formula; space group; system; functional; remark; result
Mn2Al3Si2; Cm; neutral Al interstitial, 35-atom cell; r2SCAN; -; "density of states within about 0.4 eV of the Fermi level 0.344 states/eV per atom; net spin moment of the cell 0.000 μB; largest spin moment on one atom 0.000 μB"
PtY2; Pnma, no. 62; Pd(Pt) center, substitution level 1/8; r2SCAN; -; density of states within about 0.4 eV of the Fermi level 0.900 states/eV per atom
Au2Pb4Sr3; C2/m, no. 12; -; optB88-vdW; doubtful: this method may have relaxed the cell to another structure than the given one; density of states within about 0.4 eV of the Fermi level 0.450 states/eV per atom
Cr3Ta4; P6/mmm, no. 191; -; r2SCAN; -; density of states within about 0.4 eV of the Fermi level 0.759 states/eV per atom
Al3CuTi2; P3m1, no. 156; -; r2SCAN; -; density of states within about 0.4 eV of the Fermi level 0.660 states/eV per atom
Al3Hf2Rh; R-3m, no. 166; Rh(Hf)⁰ center, supercell of 24 atoms; TASK; -; density of states within about 0.4 eV of the Fermi level 0.523 states/eV per atom
Zr2V3Ir; P63/mmc; Hf substituting for Zr, 8.33% Hf; HSE06; -; density of states within about 0.4 eV of the Fermi level 0.613 states/eV per atom
L12 FeNi3; -; Ir(Ni) center, substitution level 1/24; N12; -; "density of states within about 0.4 eV of the Fermi level 1.024 states/eV per atom; spin polarisation near the Fermi level -56.92 %; largest spin moment on one atom 2.747 μB"
AlFe4Si3; P4/mmm, no. 123; Sn(Al) center, substitution level 1/4; LDA; -; density of states within about 0.4 eV of the Fermi level 0.418 states/eV per atom
CoGe3La; I4mm, no. 107; Sn(Ge) center (5-fold site), substitution level 1/15; HSE06; -; density of states within about 0.4 eV of the Fermi level 0.286 states/eV per atom
L12 Pt3In; Pm-3m; Au substituting for Pt, 1 in 24; rMS-RPBEl; -; density of states within about 0.4 eV of the Fermi level 0.654 states/eV per atom
SrNiSn3; I4mm; -; PBEsol; -; density of states within about 0.4 eV of the Fermi level 0.348 states/eV per atom
hcp elemental iron; -; Be(Fe) center, substitution level 1/36; r2SCAN; -; "density of states within about 0.4 eV of the Fermi level 0.929 states/eV per atom; spin polarisation near the Fermi level -69.80 %; net spin moment of the cell 95.27 μB; largest spin moment on one atom 2.868 μB"
AlCaZn3; I4mm, no. 107; -; SOGGA; -; density of states within about 0.4 eV of the Fermi level 0.421 states/eV per atom
B4LaRu4; P4_2/n, no. 86; -; optB88-vdW; -; density of states within about 0.4 eV of the Fermi level 0.532 states/eV per atom
Al8Ca3La; R3m, no. 160; V(Al)⁰ center (site 2 of 4), supercell of 48 atoms; r2SCAN-L; -; density of states within about 0.4 eV of the Fermi level 0.515 states/eV per atom
Cu4Sn3Bi; Pmm2; Sb substituting for Sn (site 3 of 3), 16.7% Sb; LAK; -; density of states within about 0.4 eV of the Fermi level 0.336 states/eV per atom
YWO4; C2/c; -; HSE06; -; density of states within about 0.4 eV of the Fermi level 0.185 states/eV per atom
La4InTe3; I4/mmm; -; HSE12s; -; density of states within about 0.4 eV of the Fermi level 0.348 states/eV per atom
Mo2Nb3W; Cmmm, no. 65; -; HSE12; -; density of states within about 0.4 eV of the Fermi level 0.569 states/eV per atom
ScAg2Sb; P4/mmm; neutral Sb-on-Sc antisite, 32-atom cell; PBEsol; -; density of states within about 0.4 eV of the Fermi level 0.357 states/eV per atom
C3GeSi3Sn; P1, no. 1; -; TASK; -; density of states within about 0.4 eV of the Fermi level 0.102 states/eV per atom
AlAsIn3Sb3; P3m1, no. 156; As(Sb)⁰ center (site 1 of 3), supercell of 32 atoms; HISS; -; density of states within about 0.4 eV of the Fermi level 0.026 states/eV per atom
ordered HfSe1.5Te0.5; Pm, no. 6; V(Te)⁰ center, supercell of 24 atoms; rVV10; -; density of states within about 0.4 eV of the Fermi level 0.373 states/eV per atom
Au5Ni3PtSc9; Cm, no. 8; dopants on mutually distant sites; r2SCAN; -; "density of states within about 0.4 eV of the Fermi level 0.672 states/eV per atom; interaction energy of the pair (negative for attraction) -0.116 eV"
La6RuTe5; C2/m, no. 12; -; PBEsol; -; density of states within about 0.4 eV of the Fermi level 0.706 states/eV per atom
O8TiV2W; Cmmm, no. 65; -; PBEsol; -; "density of states within about 0.4 eV of the Fermi level 0.489 states/eV per atom; spin polarisation near the Fermi level 59.62 %; largest spin moment on one atom 1.196 μB"
C3OSc8Se3; R-3m, no. 166; B(C) center, substitution level 1/6; r2SCAN+SOC; -; density of states within about 0.4 eV of the Fermi level 0.350 states/eV per atom
A15 AlMo3; -; Ru(Mo) center, substitution level 1/24; optB88-vdW; -; density of states within about 0.4 eV of the Fermi level 0.485 states/eV per atom
Mg4La5Al; P4/mmm; neutral Al-on-Mg antisite (14-fold site), 40-atom cell; OFR2; -; density of states within about 0.4 eV of the Fermi level 0.981 states/eV per atom
Zr3TiN; R-3m; O substituting for N, 1 in 7; GAM; -; density of states within about 0.4 eV of the Fermi level 0.956 states/eV per atom
Ba3Bi4Li4; C2/m, no. 12; Ge(Bi) center (6-fold site), substitution level 1/12; PBEsol; -; density of states within about 0.4 eV of the Fermi level 0.278 states/eV per atom